Computed values

Within WC, tetragonal Ti4NiPt (space group #123) (1/1 SL) is found to have an electronic DOS in a window of about ±0.4 eV centered on the Fermi energy of 0.838 states/eV per atom. tetragonal Ta4CuGa (space group #97) was studied in WC, where its electronic DOS in a window of about ±0.4 eV centered on the Fermi energy equals 0.722 states/eV per atom. Within DFT-LDA, tetragonal V2Fe (space group #139) is found to have an electronic DOS in a window of about ±0.4 eV centered on the Fermi energy of 1.127 states/eV per atom, a maximum site-projected spin moment of 0.127 Bohr magnetons and a spin polarization near the Fermi level of 10.49 %. Within SCAN, cubic LiRuNiGa (space group #216) is found to have an electronic DOS in a window of about ±0.4 eV centered on the Fermi energy of 0.775 states/eV per atom.